Computed values

Crystal  Space group  System  Method  Interaction energy of the pair (negative for attraction) [eV]
Sn₂Ge₂AsO₇  Cm  dopants far apart  SevenNet-l3i5 (machine-learned potential)  -1.258